Computed values

Calculations on the gas-phase reaction Ga(C2H5)3 + CH3CH2OH → Ga(CH3CH2O)(C2H5)2 + C2H6 with transition-state theory with Eckart tunneling on r2SCAN-D4//ωB97X-D3(BJ) (remark: the same calculation in ωB97M-V missed its lab check on rates) yield a log10 rate constant (cm3 molecule-1 s-1, 100 °C, high-P limit) of -16.7, a log10 rate constant (cm3 molecule-1 s-1, 200 °C, high-P limit) of -16.4, a log10 rate constant (cm3 molecule-1 s-1, 300 °C, high-P limit) of -16.2 and a log10 rate constant (cm3 molecule-1 s-1, 400 °C, high-P limit) of -16.0.

With transition-state theory with Eckart tunneling on ωB97M-V//ωB97X-D3(BJ), we obtain for the gas-phase protolysis Ti(N(CH3)2)2Cl2 + HI → Ti(N(CH3)2)2ClI + HCl (remark: this method missed its lab check on rates) a log10 rate constant (cm3 molecule-1 s-1, 100 °C, high-P limit) of -21.0, a log10 rate constant (cm3 molecule-1 s-1, 200 °C, high-P limit) of -19.5, a log10 rate constant (cm3 molecule-1 s-1, 300 °C, high-P limit) of -18.5 and a log10 rate constant (cm3 molecule-1 s-1, 400 °C, high-P limit) of -17.8.